DFT results

Q: What does ωB97M-V/SMD//B3LYP-D4 give for the aqueous cleavage of the Si-Ge bond of Si(GeH3)F2-GeH3 (a cluster model of SiGe) by F⁻ (3 further explicit waters, etchant at 1 mol/L, associative path) (remark: this method missed its lab check; no saddle was found, so a constrained structure stands in for it)?
A: The electronic energy of the first transition state relative to the separated reactants (Si-F forms) is -29.7 kJ/mol and the electronic energy of the third transition state relative to the separated reactants (Si-O forms) is -32.6 kJ/mol.

Task: estimate the ωB97M-V/SMD//B3LYP-D4 result for Si-Cl cleavage in Si(SiH3)3-Cl by F⁻ (halogen-etched Si cluster model, aqueous) (microsolvated by 6 extra waters, 1 mol/L etchant, associative route) (remark: this method missed its lab check; no saddle was found, so a constrained structure stands in for it).
Answer: electronic energy of the first transition state relative to the separated reactants (Si-F forms) -32.9 kJ/mol and electronic energy of the second transition state relative to the separated reactants (Si-Cl breaks) -20.8 kJ/mol

Task: estimate the ωB97M-V/SMD//B3LYP-D4 result for F⁻-induced Si–Ge bond scission in the SiGe model cluster SiH(GeH3)F-GeH3 in water (microsolvated by 3 extra waters, 1 mol/L etchant, associative route) (remark: this method missed its lab check; no saddle was found, so a constrained structure stands in for it).
Answer: electronic energy of the first transition state relative to the separated reactants (Si-F forms) -29.1 kJ/mol and electronic energy of the third transition state relative to the separated reactants (Si-O forms) -19.8 kJ/mol

Q: What does ωB97M-V/SMD//B3LYP-D4 give for the aqueous etch step in which H2O cleaves the Ge-Ge bond of GeH2(GeH3)-GeH3 (cluster model of Ge) with assistance from NH3 (with 3 extra water molecules treated explicitly, 1 mol L⁻¹ etchant, direct pathway involving no adduct) (remark: this method missed its lab check; no saddle was found, so a constrained structure stands in for it)?
A: The electronic energy of the first transition state relative to the separated reactants (Ge-O forms, Ge-Ge breaks and H transfer) is 70.9 kJ/mol.